First-principles data

When a neutral B interstitial in GaB2P2Sb in P3m1 (24-atom cell) is calculated with r2SCAN meta-GGA, the largest shift of a host atom is 0.770 Å.
We ran r2SCAN meta-GGA on a neutral Cu_i center in rhombohedral K4CdBr6 in R-3c (44-atom cell) and found that its largest shift of a host atom is 0.770 Å.
We ran r²SCAN+D3(BJ) on a neutral Br interstitial in WCl3Br in Immm (30-atom cell) and found that its largest shift of a host atom is 2.564 Å.
When a neutral H_i center in rhombohedral cadmium(II) sulfide in R3m (24-atom cell) is calculated with r2SCAN meta-GGA, the largest shift of a host atom is 0.658 Å.
We ran r2SCAN meta-GGA on a neutral V_O center in rhombohedral SnSiO3 in R-3 (30-atom cell) and found that its largest shift of a host atom is 0.449 Å.
When a neutral O_i center in orthorhombic YSc2InN4 in Cmmm (32-atom cell) is calculated with r2SCAN meta-GGA, the largest shift of a host atom is 0.355 Å.
We ran r2SCAN meta-GGA on a neutral N_i center in trigonal VMnGaC in P-3m1 (32-atom cell) and found that its largest shift of a host atom is 0.190 Å.
We ran r2SCAN meta-GGA on a neutral As_i center in trigonal BaSbAsO6 in P312 (27-atom cell) and found that its largest shift of a host atom is 0.701 Å.
We ran r2SCAN meta-GGA on a neutral V_K center in orthorhombic KPdH in Cmcm (36-atom cell) and found that its largest shift of a host atom is 0.273 Å.
We ran r2SCAN meta-GGA on a neutral N_i center in tetragonal Ti5Ru4Cu in P4/m (30-atom cell) and found that its largest shift of a host atom is 0.430 Å.
We ran DFT (PBEsol) on a neutral H_i center in trigonal Zr6CoSe2 in P31m (27-atom cell) and found that its largest shift of a host atom is 0.042 Å.
When a neutral N_i center in orthorhombic Ti4SiN2 in Cmcm (42-atom cell) is calculated with r2SCAN meta-GGA, the largest shift of a host atom is 0.357 Å.
We ran r2SCAN meta-GGA on a neutral Ca_i center in tetragonal Ca2Pt4AgGa3 in P-4m2 (40-atom cell) and found that its largest shift of a host atom is 2.304 Å.
We ran r2SCAN meta-GGA on a neutral Ge vacancy (site 2 of 4) in Y3Fe2Ge7 in P2/m (24-atom cell) and found that its largest shift of a host atom is 0.172 Å.
When a neutral Sb_i center in trigonal Ba6RhSb2 in P31m (27-atom cell) is calculated with DFT (PBEsol), the largest shift of a host atom is 1.523 Å.
We ran r2SCAN meta-GGA on a neutral B interstitial in V2Al in I4/mmm (27-atom cell) and found that its largest shift of a host atom is 0.429 Å.
When a neutral C_i center in tetragonal HfZn8 in I4/mmm (27-atom cell) is calculated with r2SCAN meta-GGA, the largest shift of a host atom is 0.141 Å.
We ran r2SCAN meta-GGA on a neutral V interstitial in V2Te3 in R-3c (30-atom cell) and found that its largest shift of a host atom is 0.086 Å.
We ran r2SCAN meta-GGA on a neutral V_Ca center (10-fold site) in monoclinic Ca5Ag in C2/m (36-atom cell) and found that its largest shift of a host atom is 0.432 Å.
When a neutral Ac_i center in monoclinic Ac4CoCl5 in C2/m (30-atom cell) is calculated with r2SCAN meta-GGA (remark: doubtful), the largest shift of a host atom is 0.677 Å.
We ran r2SCAN meta-GGA on a neutral B_i center in monoclinic Ca3Pt6B2Si in C2/m (36-atom cell) and found that its largest shift of a host atom is 0.660 Å.
When a neutral Ar interstitial in Rb2ZrBr6 in I4/m (36-atom cell) is calculated with r2SCAN meta-GGA, the largest shift of a host atom is 1.237 Å.
We ran rVV10 on a neutral Si_i center in monoclinic silicon ditelluride in C2/c (36-atom cell) and found that its largest shift of a host atom is 0.441 Å.
When a neutral B interstitial in Au5Cu3Sn8 in P-3m1 (48-atom cell) is calculated with r2SCAN meta-GGA, the largest shift of a host atom is 1.139 Å.
When a neutral Cu_i center in triclinic K2Cd3SnP4 in P1 (30-atom cell) is calculated with r2SCAN meta-GGA, the largest shift of a host atom is 0.365 Å.
We ran r2SCAN meta-GGA on a neutral N_i center in orthorhombic TiW3N4 in Imm2 (32-atom cell) and found that its largest shift of a host atom is 0.189 Å.
When a neutral Sb_i center in paraelectric antimony sulphoiodide (24-atom cell) is calculated with r²SCAN+D3(BJ), the largest shift of a host atom is 1.693 Å.
When a neutral N_i center in trigonal ScAl5N6 in P3m1 (48-atom cell) is calculated with HSE06 hybrid DFT, the largest shift of a host atom is 0.659 Å.
We ran r2SCAN meta-GGA on a neutral Cu interstitial in MgGa2HfO6 in R3 (40-atom cell) and found that its largest shift of a host atom is 0.323 Å.
We ran r2SCAN meta-GGA on a neutral H_i center in tetragonal Co5Se8 in I-4m2 (26-atom cell) and found that its largest shift of a host atom is 0.143 Å.
We ran r2SCAN meta-GGA on a neutral Ta_i center in monoclinic VTaO4 in P2/c (24-atom cell) (remark: doubtful) and found that its largest shift of a host atom is 2.708 Å.
When a neutral Co_i center in tetragonal Zr4CoAg in P4/mmm (24-atom cell) is calculated with r2SCAN meta-GGA, the largest shift of a host atom is 0.541 Å.